First-principles data

crystal  space group  system  theory  remark  result
barium nickel antimonide BaNiSb  P2₁3  -  r²SCAN  -  unit-cell parameter a 6.908 Å; mass per unit volume 6.402 g cm⁻³; ⟨dNN⟩ 2.718 Å; smallest interatomic separation 2.484 Å
indium telluride In₂Te  P-3m1  (0001) face, 5.5 Å thick  DFT-LDA  -  calculated E_gap 0.68 eV
Hf2MnIn  P4/mmm  (110) surface, 4.4 Å film  r²SCAN  -  ⟨dNN⟩ 2.661 Å; distance between the top and bottom atomic planes of the slab 2.445 Å; smallest interatomic separation 2.508 Å
magnesium cadmium telluride MgCd₃Te₄  Amm2  bismuth-on-cadmium substitution (site 1 of 2), with 16.7% bismuth  PBEsol+SOC  doubtful  net spin magnetisation per cell 0.076 μ_B; largest local spin magnetic moment μ_spin 0.019 μ_B
HfRhPtZn  I-4m2  Ga substituting for Pt, 1 in 8  PET-OMat-S (machine-learned potential)  -  ΔE_sub 1.92 eV
MoTa₂Si₂C₅  P3m1  neutral antisite tantalum on the molybdenum sublattice, 40-atom supercell  AM05  -  mean density of states in a window of roughly ±0.4 eV centred on EF 0.413 states/eV per atom
W7Ni6  R-3m  (10-11) surface, 4.1 Å film  HSE  -  mean density of states in a window of roughly ±0.2 eV centred on EF 0.644 states/eV per atom
YSrSe₂F  P4/nmm  -  GGA-PBEsol  -  modulus of rigidity (Hill average) 12.90 GPa; isotropic Young's modulus in the Voigt–Reuss–Hill (VRH) scheme 36.03 GPa; elastic tensor component C11 104.5 GPa; elastic tensor component C12 42.73 GPa; elastic tensor component C13 37.58 GPa; elastic tensor component C33 81.96 GPa
HfZrPtSe6  Cm  sheet, 2 layers  optB86b-vdW  -  IP 5.52 eV
palladium telluride PdTe₄  Pmna  selenium-on-tellurium substitution (4-fold site), 1 out of 32  DFT-LDA  doubtful: it includes the strain energy of another functional's geometry  ΔE_sub 0.07 eV
intermetallic YScCu  P4/nmm  neutral missing copper atom, 24-atom supercell  HSE  -  mean density of states in a window of roughly ±0.4 eV centred on EF 0.835 states/eV per atom
intermetallic MgSc₃Au₂  P4/mmm  (1 1 0) face, 9.7 Å thick  HSE  -  work function 3.86 eV